LAK on r2SCAN geometries predicts that an In atom (bonded to 5 O at 2.08 to 2.19 Å) in amorphous mixed oxide of indium, gallium and zinc in the atomic proportions 1:2:1 (defect-free, quenched sample 5) (remark: such values missed their lab check, which had only other elements; a learned potential made the glass) has a ¹¹⁵In NMR quadrupolar coupling parameter C_Q of 270 MHz.
r2SCAN molecular dynamics predicts that one impact of a neutral 15 eV Ar atom on Cl-covered Cu(111) (9.1 Cl nm⁻², added to the bare surface) (incident along the normal, on a line that passes 0.84 Å from Cl 1.6 Å above the top and 0.17 Å from Cu 0.4 Å below the top, slab at 0 K, depths below the host's highest atom, negative above it) (remark: one trajectory, not a mean) has a projectile depth at 53.9 fs of -2.26 angstrom, a projectile depth at 70.5 fs of -2.07 angstrom, a projectile depth at 102.9 fs of -1.92 angstrom, a projectile depth at 145.6 fs of -2.16 angstrom, a projectile depth at 203.7 fs of -3.40 angstrom and a projectile depth at 257.3 fs of -4.76 angstrom.
r2SCAN+rVV10//rev-vdW-DF2 gives CHC adsorbed on the Ir(100) surface (remark: the same calculation in rev-vdW-DF2 missed its lab check) a ΔE_form (ref. CH4(g) and H2(g)) of 1.77 eV.
rev-vdW-DF2 gives an ordered monolayer of the phosphonic acid C10H6F17O3P (R-PO(OH)2 → RPO3H* + H*, R = 1H,1H,2H,2H-perfluorodecyl, H* on a surface anion) on bare ZnO(10-10) in the wurtzite structure (remark: this kind of calculation missed its lab check) a packing density with the lowest energy per molecule among 1.99, 2.39 and 2.98 of 2.98 molecules/nm².
r2SCAN+rVV10//rev-vdW-DF2 gives CH3CH2CHC* → CH3CHCHC* + H* on θ-CuAl2(101) (Al/Cu-terminated) (remark: the same calculation in rev-vdW-DF2 missed its lab check) an E_TS − E_IS, with the adsorbed reactant as initial state of 1.24 eV.
r2SCAN predicts that an In atom (bonded to 6 O; 2.50 Å from the defect) at interstitial H (charge +1; as a hydroxyl; nearest metals Zn at 2.3 Å, In at 2.5 Å, In at 2.5 Å, In at 2.7 Å and In at 2.8 Å) in amorphous In-Zn oxide (In:Zn = 1:3) (remark: such values missed their lab check, which had only other elements; a learned potential made the glass) has a ¹¹⁵In NMR quadrupolar coupling parameter C_Q of 151 MHz and an electric-field-gradient (EFG) asymmetry η of 0.24.
r2SCAN on r2SCAN+rVV10 geometries predicts that a surface Ti atom (bonded to 8 Si, and to Cl and W of the adsorbate; level with the adsorbate-free surface's top heavy atom; one of 2 alike) beside reacted WCl5 (split into Cl4W (on Si and Ti) and Cl (on Ti)) on clean (001) face of TiSi2 in the C54 structure (coverage 0.64 per nm²) (remark: the thin slab distorts; the surface is metastable, as it has a lower form; other products may be lower) has a ground-state QTAIM charge of Ti of 1.33 e and a QTAIM charge of Ti in the presence of the core hole, including the hole's charge of 0.95 e.
PBEsol + Landauer transport predicts that Co at the Σ3 (111)[1-10] symmetric tilt grain boundary (coherent twin) in fcc Rh (substituting for Rh, 1.33 solute atoms per nm²) (remark: the same calculation in r2SCAN missed its lab check on pure metals' clean boundaries; what a magnetic solute adds depends strongly on the functional; may not be converged) has an increase in resistance-area product over the clean boundary of 0.0334 fΩ m², a resistance–area product (RA) of 0.111 fΩ m², a mean reflection coefficient for electrons of 19.7 % and an area-normalised Landauer conductance, G/A of 1.767 ×10¹⁵ S/m².